Computed values

BaNd3CuTe4 in R3m, no. 160; DFT (r2SCAN); bulk modulus: 51 GPa